Simulation summary

Formula & Symmetry & System & Functional & Remark & Result \\
\hline
amorphous In-Ga-Zn-O (In:Ga:Zn = 1:3:6) & - & O atom (bonded to 1 Ga and 3 Zn at 1.86 to 2.04 Å), defect-free, melt-quenched sample 5 & r2SCAN with semicore states & such values missed their lab check; a learned potential made the glass & ¹⁷O quadrupolar coupling constant C_Q -1.19 MHz \\
Ru(0001), with a full layer of H in fcc hollows & - & recoil ejection of Ru from the surface, kick along the outward normal to Ru, 9 Ru-Ru and 3 Ru-H bonds to the surface, 1.04 Å below the highest atom, 1.01 nm² cell at 0 K, one trajectory at 8.639 eV recoil & r2SCAN molecular dynamics & - & normal kinetic energy of the Ru atom at 13.99 fs 7.50 eV; normal kinetic energy of the Ru atom at 27.19 fs 6.43 eV; normal kinetic energy of the Ru atom at 42.59 fs 5.21 eV; normal kinetic energy of the Ru atom at 57.99 fs 4.16 eV; normal kinetic energy of the Ru atom at 77.79 fs 2.72 eV; normal kinetic energy of the Ru atom at 104.19 fs 1.46 eV \\
amorphous SiO$_2$ with 4.1 OH groups/nm² & - & Cl atom (in Cl2Mo; bonded to Mo; Cl-Mo 2.24 Å) of the adsorbed product of the step O-H* + (O)2MoCl3* → (O)3MoCl2* + HCl (earlier: MoCl5 binds at O-H and loses Cl as HCl, then the grafted group loses Cl as HCl to another O-H), coverage 0.69 × 10¹⁴ cm⁻² & r2SCAN on r2SCAN+rVV10 geometries & one small patch, and a learned potential made the glass; the surface is metastable, as it has a lower form; the product may have lower forms & Cl Bader charge (ground state) -0.43 e; Q$_{Bader}$ of Cl (final state, incl. core-hole charge) 0.15 e; change in adsorbate Bader electron population from the ground state to the core-hole state (overestimates electron transfer) 0.33 \\
amorphous InGaZnO$_4$ with 6.9 OH/nm² & - & band of the bend of OH bonded to two Zn (mixed with the Mo-O stretch of O bonded to Ga and Mo; the 2nd highest in wavenumber of 3 such; one mode per cell) at the reacting site before the step O-MoO2Cl* + H2O → O-MoO2(OH)* + HCl (earlier: MoO2Cl2 binds at O-H and loses Cl as HCl), 1.2 nm² surface cell & r2SCAN+rVV10 & one small patch, and a learned potential made the glass & relative weight of the specified vibration in the band 64 % \\
amorphous indium-zinc oxide (5:1 In:Zn) & - & In atom (neighbours O at 2.08, 2.13, 2.15, 2.18 and 2.21 Å; H at 1.89 Å; nearest metal Zn at 3.13 Å; 1.89 Å from the defect) at an O vacancy with one H 4.1 Å away (charge +1; as H on metal; the missing O was bonded to 4 In; the metals nearest to the vacant site are In at 2.2 Å, In at 2.3 Å, In at 2.5 Å, In at 2.7 Å and Zn at 2.9 Å) & HSE06 on r2SCAN geometries & such values missed their lab check, which had only other elements; a learned potential made the glass & ¹¹⁵In C_Q 151 MHz; quadrupolar asymmetry parameter η$_Q$ 0.59 \\
intermetallic RuTi & Pm$\bar{3}$m, #221 & vacancy-mediated Nb diffusion, substitutional on the Ti site, paired with V_Ti & PBEsol on r2SCAN geometries & not checked against measurements; activation energies built on it missed their lab check & activation energy for migration in three dimensions 3.06 eV; highest transition-state energy among the impurity hops, referenced to the ground-state impurity–vacancy complex 3.06 eV \\
alpha-Al2O3 & R-3c & Ge on Al's site next to Y on Al's site, charge 0, spin 1/2, about C3 symmetry, nucleus: Al with 6 O at 1.84 to 1.99 Å, 3.49 Å from the atom with the most spin, mean of 3 alike & HSE & this charge is never the stable one; the isotropic part lacks core polarization & ²⁷Al Fermi contact coupling A$_{iso}$ 4.33 MHz; b(²⁷Al) = (A$_∥$ − A$_{iso}$)/2 0.75 MHz \\
gaseous OsO3 & - & name: osmium trioxide & binary-encounter-Bethe (BEB) theory on G0W0 levels//ωB97X-D3(BJ) & not checked against measurements & total cross section for ionization by electron impact at 100 eV 8.84 Å²; total cross section for ionization by electron impact at 200 eV 7.65 Å²; total cross section for ionization by electron impact at 500 eV 4.83 Å²; total cross section for ionization by electron impact at 1000 eV 3.01 Å² \\
zinc blende Si$_{0.5}$Ge$_{0.5}$ & F$\bar{4}$3m, #216 & $\mathrm{Cu_{Si}}$, alloy with ordered site occupancy, spin-only moment 0 μ_B at charge state -1, 1 μ_B at charge state -2 & DD-r2SCAN & the spin is unsure & (-/2-) thermodynamic transition level above the valence band edge 0.68 eV; (-/2-) thermodynamic transition level below the conduction band edge 0.42 eV \\
CuI + H$_2$O → CuH(OH)I (gas phase, oxidative addition) & - & - & transition-state theory with Eckart tunneling on CCSD(T)//ωB97X-D3(BJ) & the same calculation in ωB97M-V missed its lab check on rates; a large T1 diagnostic; part of the path wasn't followed, so the barrier may be higher; needs a change of spin, so may be far slower; may be far slower at low pressure; a path in another spin may be far faster; its basis overbinds saddles with such heavy atoms, so the barrier is probably too low & decadic logarithm of the infinite-pressure rate coefficient in cm³ s⁻¹ molecule⁻¹ for the triplet route at 100 °C -54.0; decadic logarithm of the infinite-pressure rate coefficient in cm³ s⁻¹ molecule⁻¹ for the triplet route at 200 °C -45.1; decadic logarithm of the infinite-pressure rate coefficient in cm³ s⁻¹ molecule⁻¹ for the triplet route at 300 °C -39.2; decadic logarithm of the infinite-pressure rate coefficient in cm³ s⁻¹ molecule⁻¹ for the triplet route at 400 °C -35.0 \\
SiC & P6$_3$mc, #186 & substitutional Ge on the Si site at the Si-core 30° Shockley partial in the basal plane, 4H polytype, Burgers vector 1/3⟨1-100⟩, line along ⟨11-20⟩, glide plane (0001), core structure: glide set, with its core atoms paired along the line, one defect per 12.3 Å of line & r²SCAN & - & nearest-neighbor distance of Ge in bulk, q = 0 1.95 angstrom; q_Löwdin(Ge), bulk, defect charge 0 0.89 e; ΔV$_{rel}$ (bulk, q = 0) 3.0 Å3 \\
gaseous BCl2(SMe) & - & name: dichloro(methanethiolato)borane & binary-encounter-Bethe (BEB) theory on G0W0 levels//ωB97X-D3(BJ) & not checked against measurements & total cross section for ionization by electron impact at 12 eV 0.392 Å²; total cross section for ionization by electron impact at 15 eV 2.16 Å²; total cross section for ionization by electron impact at 20 eV 5.85 Å²; total cross section for ionization by electron impact at 30 eV 10.9 Å²; total cross section for ionization by electron impact at 50 eV 14.7 Å²; total cross section for ionization by electron impact at 70 eV 15.3 Å² \\
aqueous cleavage of the Si-O bond of Si(OH)3-OH by F⁻ with NH4⁺ & - & 1 M pre-complexed etchant, +3 explicit H2O, associative route, alternative to the lowest route found & LC-ωPBE-D3(BJ)/SMD//B3LYP-D4 & this method missed its lab check; a structure keeps a stray imaginary mode & Gibbs free energy of activation ΔG‡ at 25 °C for the greatest climb from the reactants or any previously reached minimum 61.3 kJ mol⁻¹ \\
clean hexagonal La$_2$O$_3$(0001) slab & - & ordered monolayer of the thiol C8H18S (R-SH → RS* + H*, R = octyl, H* on a surface anion), grafting density 2.99 molecules/nm², 2 per simulation cell & rev-vdW-DF2 & this kind of calculation missed its lab check; such tilts were far too large; includes a rearrangement of the surface & average cant angle of the tails, measured from the surface normal 59 degrees \\
nickel silicide NiSi$_2$ & Fm$\bar{3}$m, #225 & $\mathrm{Fe_{Si}}$ & RPBE on r2SCAN geometries & not checked against measurements & dissolution energy of Fe with elemental bulk Fe and Si as reference states 0.22 eV \\
SiH$_3$-SiH$_3$/OH⁻ etch reaction (silicon cluster model, Si-Si bond breaking, aqueous) & - & no additional explicit waters, 1 M etchant, associative pathway & DLPNO-CCSD(T)/CBS//B3LYP-D4 plus ωB97M-V/SMD solvation & this method missed its lab check; the vibrations don't confirm a saddle; with so few waters the separated reactants lie too high, so the etchant seems too reactive & Gibbs free energy of the first transition state (Si-O bond formation) relative to the separated reactants at 25 °C 31.5 kJ mol⁻¹ \\
Si-doped BAs (F-43m, 6.25% of B sites substituted, 2.3×10²¹ cm⁻³) & - & neutral dopants arranged periodically, fixed undoped r2SCAN cell, without spin-orbit interaction & HSE06 on r2SCAN geometries & not checked against measurements & free-electron-to-donor ratio n/N$_D$ 1; calculated undoped host band gap 1.820 eV \\
Al-doped m-ZrO$_2$ (P21/c), 12.5 cat% Al, with 3.12% compensating O vacancies & - & on a (001) polar-phase template at +2% epitaxial strain, in its own energetically favored orientation, one Zr$_{28}$Al$_4$O$_{62}$ quasirandom configuration & GGA-PBEsol & not checked against measurements & pseudocubic short-axis length 5.076 angstrom; intermediate pseudo-cubic cell parameter 5.109 angstrom; pseudocubic long-axis length 5.366 angstrom \\
polar o-Hf$_{0.5}$Zr$_{0.5}$O$_2$ with 3.12% of the cations replaced by Ba and 1.56% of the O sites left vacant as compensation & - & (111) film, 0% biaxial strain, Zr$_{16}$Hf$_{15}$BaO$_{63}$ SQS cell, homogeneous polarization switching with polar and spacer layers interchanged & r2SCAN+rVV10 & - & volume per cation at the transition state 33.98 Å3; calculated VBM–CBM gap (at the transition state) 4.35 eV \\
decomposition of chemisorbed or physisorbed C$_2$H$_6$ to surface-bound C$_2$H$_5$ and H on Al/Ru-terminated RuAl(110) & - & - & harmonic transition-state theory on optB88-vdW//rev-vdW-DF2 & the same calculation in rev-vdW-DF2 missed its lab check on barriers & log10 of the forward rate constant in s⁻¹ at 200 °C 6.2; log10 of the forward rate constant in s⁻¹ at 300 °C 7.4; log10 of the forward rate constant in s⁻¹ at 400 °C 8.2; log10(k$_{rev}$/s⁻¹) at 300 °C, per site at unit coverages 7.7; log10 γ at 300 °C, γ = reaction probability per gas-surface collision -4.0 \\
m-ZrO$_2$ & - & $\mathrm{N_{O}}$–$\mathrm{Y_{Zr}}$ center, charge +1, spin 1/2, on the O site with 3 Zr at a mean 2.09 Å, about C1 symmetry, nucleus: O with 3 Zr at 2.08 to 2.17 Å, 2.63 Å from the atom with the most spin & HSE & - & spin-up minus spin-down p occupation in the atom's PAW sphere 0.023 electrons \\
zinc blende ZnS & - & $\mathrm{V_{Zn}}$, total magnetic moment 1 μB for q = +1 and 0 μB for q = 0 & HISS & such values missed their lab check & vertical emission energy for radiative capture of an electron by the defect in charge state +1 2.89 eV; E$_{opt}$ (vertical), hole photoionization to the valence band from charge +1 1.03 eV \\
amorphous indium-zinc oxide (1:2 In:Zn) & - & O atom (bonded to 3 In and 1 Zn; 3.06 Å from the defect) at an O vacancy holding two H (charge +2; as one H on metal and a hydroxyl; the missing O was bonded to 2 In and 2 Zn; nearest metals In at 2.1 Å, Zn at 2.1 Å, Zn at 2.4 Å, In at 2.8 Å and Zn at 3.0 Å) & r²SCAN & not checked against measurements; a learned potential made the glass; without the cell's charged background, about 0.2 eV higher per unit of positive charge; with the core hole its sign may differ & O 1s XPS binding energy shift (initial-state approximation) referenced to the mean of all O sites in the defect-free film 0.09 eV; ΔE$_B$(O 1s, initial state) with respect to the same site in the defect-free cell 0.28 eV \\
surface reaction HCOOH_ads → COOH_ads + H_ads on Mo(110) with 2.7 × 10¹⁴ cm⁻² of preadsorbed CH$_2$CHCH$_2$ & - & supercell area of 1.12 nm² & RPBE//rev-vdW-DF2 & not checked against measurements & ΔE of reaction with adsorbates at infinite separation -0.70 eV \\